MS2 predicts that CsRbSiBrI5 (0 1 0) [Imm2] (4.0 Å thick film) (remark: doubtful: it includes the strain energy of another functional's geometry) has a specific surface energy of 0.10 J/m2.
PBEsol gives the (0 1 0) facet of lithium calcium nitride LiCaN [Pnma] (3.6 Å thick film) a conduction band minimum below the vacuum level of 2.17 eV.
PBE predicts that the (100) surface of LiYAlSi2 [Imm2] (8.1 Å film) has a specific surface energy of 0.98 J/m2.
PBE predicts that a neutral N vacancy in NaNCO [R3m] (32-atom supercell) has a calculated widest gap in the density of states around EF of 4.188 eV and a calculated energy gap between occupied and unoccupied states of 0.000 eV.
HSE06@PBE predicts that ordered AlP0.5Sb0.5 [P3m1] has a calculated bandgap of 0.85 eV.
PBEsol predicts that substitutional Sb on the Sn site in barium silver tin sulfide BaAg2SnS4 [I222] (substitution level 1/4) has a ΔE_sub of 1.46 eV.
HSE06 predicts that a neutral Se-on-Pb antisite in rock-salt PbSe [Fm-3m] (32-atom cell) (remark: doubtful: differences from other cells or methods may come from unequal k-meshes, smearings or other settings) has a total magnetization of the cell of 2 μB and a maximum site-projected spin moment of 0.855 μB.
PBEsol predicts that ordered Ga0.2Al0.8As0.6Sb0.4 [R3m] has a unit cell dimension a of 4.153 angstrom, a lattice parameter c of 50.97 angstrom, a mass density of 4.227 g cm⁻³, a mean nearest-neighbour distance of 2.510 angstrom and a minimum atomic pair distance r_min of 2.462 angstrom.
PBE+D3(BJ) gives a sheet of Sn3S4Se2 [Cm] (1 layer) (remark: doubtful) a conduction band minimum below the vacuum level of 5.31 eV.
revPBE predicts that the cobalt palladium germanide CoPdGe2 [Pmn21] has a D(E) averaged from about 0.2 eV below to about 0.2 eV above EF of 0.369 states/eV per atom.
PBEsol gives the (1 1 0) facet of magnesium tin zinc oxide Mg2SnZnO4 [I4mm] (4.3 Å thick film) an IP of 4.83 eV.
PBE gives the lutetium indium aluminum arsenide Lu2InAl2As [Amm2] a softest optical mode frequency at q = 0 (negative if unstable) of 55.58 cm-1.
RPBE predicts that the (1 0 0) facet of sodium aluminum silicide NaAlSi [P4/nmm] (12.3 Å thick film) has an electron work function of 3.27 eV.
PBEsol predicts that La3ThZn2 intermetallic [Fmm2] has a calculated bandgap of 0.00 eV.
SevenNet-0 (machine-learned potential) gives BeFeNi2 [P4/mmm] a Hill-averaged shear modulus GH of 28.71 GPa, a Hill-averaged Young's modulus of 80.99 GPa, a C11 of 203.7 GPa, a C12 of 102.2 GPa, a C13 of 136.5 GPa and a C33 of 208.4 GPa.
LDA gives ordered Na0.5Li0.5Ta0.5Nb0.5O3 [R3] (remark: doubtful: it includes the strain energy of another functional's geometry) an enthalpy of formation of -2.92 eV/atom.